DFT results

## RuZr6O (P-1)
DFT-r2SCAN results
electrons per atom (filled shells, Zr 4d): 3.0
band centre from the Fermi level (filled shells, Zr 4d): -1.80 eV
electrons per atom (filled shells, Ru 4d): 7.3
band centre from the Fermi level (filled shells, Ru 4d): -2.67 eV
electrons per atom (filled shells, O 2p): 4.8
band centre from the Fermi level (filled shells, O 2p): -7.00 eV

## BiAu4Ba (F-43m)
DFT-r2SCAN results
mean Bader basin volume (Ba): 23.0 Å³
mean Bader basin volume (Au): 21.8 Å³
mean Bader basin volume (Bi): 28.2 Å³

## Tb2LiNaSe4 (Imma)
DFT-HSE06 results
remark: 4f levels left out
calculated least direct gap: 2.40 eV

## HgLaCsS3 (Cmcm)
r²SCAN+rVV10 results
mean Bader basin volume (Cs): 37.8 Å³
mean Bader basin volume (La): 20.9 Å³
mean Bader basin volume (Hg): 23.4 Å³
mean Bader basin volume (S): 33.1 Å³

## Ga5IrRh4 (P4/mmm)
DFT-r2SCAN results
mean interband ε2 from 800 to 2500 nm: 19

## Ga2Sr8O (C2/m)
r²SCAN+rVV10 results
quadrupole coupling size (O): 2.29 MHz
highest NQR line (O): 0.653 MHz

## K3Cm(AsO4)2 (P21/m)
DFT-r2SCAN results
energy above hull: 0.0 meV/atom
cohesive energy: 4.66 eV/atom
density: 4.88 g/cm³
net moment: 0.00 μB per formula unit
formation energy with spin-orbit coupling: -2.167 eV/atom

## CuDyEuS3 (Pnma)
DFT-HSE06 results
remark: 4f levels left out
calculated band gap: 1.5 eV

## RuCo2Mn (P4/mmm), Mössbauer hyperfine parameters of 99Ru
DFT-r2SCAN results
isomer shift against Ru metal (Ru): -0.05 mm/s
quadrupole coupling (Ru): -0.28 mm/s
field gradient Vzz (Ru): -3.60 ×10²¹ V/m²
field gradient's asymmetry (Ru): 0.00

## PtFe2W (I-4m2)
DFT-r2SCAN results
magnetisation: 0.83 T
spin polarisation at Fermi level: -26 %

## AgRuF5 (C2/c)
DFT-r2SCAN results
electron mass (along c): 15 m_e

## InAuNiSc (F-43m)
DFT-r2SCAN results
electrons per atom (filled shells, In 5s): 1.3
band centre from the Fermi level (filled shells, In 5s): -6.56 eV
electrons per atom (filled shells, In 5p): 2.7
band centre from the Fermi level (filled shells, In 5p): -3.37 eV